Simulation summary

| formula | functional | remark | barrier height ΦBn [eV] | barrier height ΦBp [eV] |
|---|---|---|---|---|
| orthorhombic Sb2S3(100) contacted by cubic LaS(100) | r²SCAN+rVV10 with HSE06 band edges | this method failed a lab check: a barrier's change between two metals on one substrate | 0.55 | 1.23 |